Simulation summary

Calculations on missing O atom near the interface of amorphous SiO2 with amorphous InGaZnO4 (z = 5.6 Å into amorphous SiO2, with z = 0 at interface 1) with HISS (remark: one site in one model; one charge is only metastable; includes a wider rearrangement of the stack; an unsure charge correction; the same calculation in HSE06 missed its lab check) yield a defect level (+2/+1) above EV of a-InGaZnO4 of 5.41 eV and a defect level (+2/0) above EV of a-InGaZnO4 of 4.92 eV.